Computed values

Q: What does r2SCAN give for rhombohedral magnesium polonide(01$\bar{1}$8) surface (R$\bar{3}$m)?
A: The surface energy is 0.34 J/m².

Task: estimate the r2SCAN result for the (210) surface of double perovskite Ba2ScTaO6 (Fm-3m).
Answer: surface energy 1.39 J/m²

Task: estimate the r2SCAN result for the (100) surface of HfZrIr2Sb2 (P-4m2) (remark: may be polar).
Answer: surface energy 1.78 J/m²

Task: estimate the r2SCAN result for rhombohedral Mn$_2$Co$_4$AlSn(01$\bar{1}$2) surface (R$\bar{3}$m).
Answer: surface energy 2.20 J/m²

Q: What does r2SCAN+rVV10 give for the (110) surface of GaSbS4 (I-4)?
A: The surface energy is 0.39 J/m².

Q: What does r2SCAN give for the (111) surface of Ni3PdSi4 (Pm) (no spin)?
A: The surface energy is 1.62 J/m².

Task: estimate the r2SCAN+rVV10 result for the (11-6) surface of PbSn2GeTe4 (Cm) (remark: perhaps lowered by a distortion).
Answer: surface energy 0.44 J/m²

Task: estimate the r2SCAN result for monoclinic Ca$_2$AlSbO$_6$(010) surface (P2$_1$/c).
Answer: surface energy 1.65 J/m²